{"formula": "In2Al2PAs3", "sg": "P-4m2", "case": "(110) plane strained biaxially by +2%", "xc": "HSE06", "strain normal to the (110) plane [%]": -2.043}
{"formula": "BaCaPd2O6", "sg": "Amm2", "xc": "mBEEF", "remark": "doubtful", "hole mass (harmonic mean over directions) [m_e]": 2.963}
{"formula": "CdHf3N4", "sg": "Pm-3m", "xc": "PET-MAD-S 1.6 (machine-learned potential)", "volume [Å³/atom]": 12}
{"formula": "Ag3PdCu2Sn2", "sg": "Amm2", "xc": "PBEsol", "bulk modulus [GPa]": 120}
{"formula": "Li2TlSbBr6", "sg": "R-3", "xc": "HSE06", "lowest optical phonon at the zone centre (negative if imaginary) [cm⁻¹]": 27.29}
{"formula": "InB4P5", "sg": "R3m", "xc": "PET-OMat-S (machine-learned potential)", "lowest optical phonon at the zone centre (negative if imaginary) [cm⁻¹]": 24.58}
{"formula": "CaAlSnH", "sg": "P3m1", "xc": "PBEsol", "remark": "doubtful", "mean electronic relative permittivity": 16.59, "long-wavelength refractive index (mean over directions)": 4.073}
{"formula": "NaCd2InSe2S2", "sg": "Fmm2", "xc": "rMS-RPBEl", "energy of formation [eV/atom]": -0.7}